{"formula": "Mo (110), bare", "case": "MoO2Cl2 adsorbed on a full inhibitor layer of phenylphosphonic acid (bound by PhPO3H2 → PC6H6O3* + ½ H2; 2.0 per nm²), simulation cell cross-section 1.54 nm²", "xc": "r2SCAN+rVV10", "shortest distance from the molecule's Mo to an inhibitor's O [Å]": 2.17, "shortest distance from the molecule's O to the surface's Mo [Å]": 2.04, "height of the precursor's Mo above the undisturbed layer's top heavy atom [Å]": -0.8, "net Bader charge of the adsorbed molecule [e]": -0.84}